NbPdZn2 (#123), (110) surface plane, 8.1 Å thin film
functional: rMS-RPBEl
remark: doubtful: it includes the strain energy of another functional's geometry
surface energy γ: 1.6 J/m2